Within r2SCAN meta-GGA, calcium peroxide (CaO2) [C2/c] is found to have a stiffness coefficient c11 of 197 GPa, a stiffness coefficient c12 of 63.0 GPa, a stiffness coefficient c13 of 56.6 GPa, a stiffness coefficient c22 of 173 GPa, a stiffness coefficient c23 of 70.8 GPa and a stiffness coefficient c33 of 175 GPa.

La2Ga3Si [P-6m2] was studied in r2SCAN meta-GGA, where its stiffness coefficient c11 equals 168 GPa, its stiffness coefficient c12 equals 43.4 GPa, its stiffness coefficient c13 equals 41.6 GPa, its stiffness coefficient c33 equals 120 GPa and its stiffness coefficient c44 equals 63.4 GPa.

Ba6Pt2P [C2/m] was studied in r2SCAN+rVV10, where its stiffness coefficient c46 equals 3.7 GPa.

Cs4RbBr5 [Immm] was studied in r2SCAN+rVV10, where its stiffness coefficient c44 equals 2.4 GPa, its stiffness coefficient c55 equals 16.4 GPa and its stiffness coefficient c66 equals 2.4 GPa.

Mg2Hf2Rh3 [R-3m] was studied in r2SCAN meta-GGA, where its stiffness coefficient c11 equals 214 GPa, its stiffness coefficient c12 equals 93.2 GPa, its stiffness coefficient c13 equals 73.4 GPa, its stiffness coefficient c33 equals 151 GPa, its stiffness coefficient c44 equals 40.1 GPa and its stiffness coefficient c14 equals 17.2 GPa.

Within r2SCAN meta-GGA, Zr4CNS2 [P-3m1] is found to have a stiffness coefficient c11 of 290 GPa, a stiffness coefficient c12 of 109 GPa, a stiffness coefficient c13 of 113 GPa, a stiffness coefficient c33 of 323 GPa, a stiffness coefficient c44 of 131 GPa and a stiffness coefficient c14 of -2.9 GPa.

Within r2SCAN+U+rVV10, potassium hexachloromolybdate(III) (K3MoCl6) [P21/c] is found to have a stiffness coefficient c46 of -1.8 GPa.

CsI4 [P21/c] was studied in r2SCAN+rVV10, where its stiffness coefficient c11 equals 19.3 GPa, its stiffness coefficient c12 equals 11.0 GPa, its stiffness coefficient c13 equals 6.1 GPa, its stiffness coefficient c22 equals 22.2 GPa, its stiffness coefficient c23 equals 6.3 GPa and its stiffness coefficient c33 equals 17.5 GPa.

DyMo6Se8 [R-3] was studied in r2SCAN meta-GGA, where its stiffness coefficient c15 equals 2.4 GPa.

Sc2Ni2Zn3 [C2/m] was studied in r2SCAN meta-GGA, where its stiffness coefficient c46 equals 2.2 GPa.

CsTbSiS4 [P212121] was studied in r2SCAN+rVV10, where its stiffness coefficient c44 equals 12.0 GPa, its stiffness coefficient c55 equals 7.2 GPa and its stiffness coefficient c66 equals 16.9 GPa.

Sr3ZnNiO6 [R-3c] was studied in r2SCAN+U, where its stiffness coefficient c11 equals 227 GPa, its stiffness coefficient c12 equals 83.3 GPa, its stiffness coefficient c13 equals 63.2 GPa, its stiffness coefficient c33 equals 277 GPa, its stiffness coefficient c44 equals 51.5 GPa and its stiffness coefficient c14 equals -0.7 GPa.

C2H18N8O8P2 [P-1] was studied in r2SCAN+rVV10, where its stiffness coefficient c44 equals 4.7 GPa, its stiffness coefficient c55 equals 13.8 GPa, its stiffness coefficient c66 equals 24.2 GPa, its stiffness coefficient c14 equals 4.7 GPa, its stiffness coefficient c15 equals 1.9 GPa and its stiffness coefficient c16 equals -13.0 GPa.

LaRhAu2 [C2/c] was studied in r2SCAN meta-GGA (remark: elastically unstable), where its stiffness coefficient c44 equals -8.0 GPa, its stiffness coefficient c55 equals 32.1 GPa, its stiffness coefficient c66 equals 23.4 GPa, its stiffness coefficient c15 equals -20.8 GPa, its stiffness coefficient c25 equals 9.7 GPa and its stiffness coefficient c35 equals 4.7 GPa.

C10H8Br2CuN2 [C2/c] was studied in r2SCAN+rVV10, where its stiffness coefficient c44 equals 2.7 GPa, its stiffness coefficient c55 equals 13.7 GPa, its stiffness coefficient c66 equals 1.4 GPa, its stiffness coefficient c15 equals 3.7 GPa, its stiffness coefficient c25 equals 0.7 GPa and its stiffness coefficient c35 equals 7.2 GPa.

Within r2SCAN+rVV10, La2BiCuSe5 [Cmc21] is found to have a stiffness coefficient c11 of 124 GPa, a stiffness coefficient c12 of 43.6 GPa, a stiffness coefficient c13 of 53.3 GPa, a stiffness coefficient c22 of 127 GPa, a stiffness coefficient c23 of 40.7 GPa and a stiffness coefficient c33 of 108 GPa.